[r2SCAN+rVV10] LaZnSbS (R-3m, rhombohedral), at 300 K: single-grain lattice thermal conductivity κl (a axis, 100 nm grain) = 2.2 W/mK, phonon thermal conductivity in the b direction inside one 100 nm grain = 2.2 W/mK, lattice contribution to the thermal conductivity along c within one grain of size 100 nm = 0.79 W/mK
[r2SCAN+SOC] AgCuInGaTe4 (I-4, tetragonal) (remark: The undoped crystal's own electrons and holes change the coefficient by 10 μV/K or more up to 10¹⁸ per cm³ at 600 K and up to 10¹⁹ at 900 K, and the second set's often at heavier doping and lower temperature too. Those values, of which some even have their sign reversed, hang on the gap, and on giving electrons and holes the same relaxation time. r2SCAN usually makes a gap too narrow. HSE06 gives these bands a gap of 0.90 eV): Seebeck tensor component Saa at 300 K without doping = -548 μV K⁻¹, Seebeck tensor component Saa at 600 K without doping = -264 μV K⁻¹, Seebeck tensor component Saa at 900 K without doping = -181 μV K⁻¹, thermopower S (undoped, c direction, 300 K) = -501 μV K⁻¹, thermopower S (undoped, c direction, 600 K) = -251 μV K⁻¹, thermopower S (undoped, c direction, 900 K) = -149 μV K⁻¹
[HSE06+SOC] antipolar orthorhombic ZrO2, hole transport: S (600 K, doping 1e+18 cm⁻³) = 798 μV K⁻¹, S (600 K, doping 1e+19 cm⁻³) = 600 μV K⁻¹, S (600 K, doping 1e+20 cm⁻³) = 402 μV K⁻¹, S (600 K, doping 1e+21 cm⁻³) = 214 μV K⁻¹
[HSE06] orthorhombic Sr2SiO4, Sr(3d5/2) photoemission peak: binding energy relative to the valence band maximum = 129.72 eV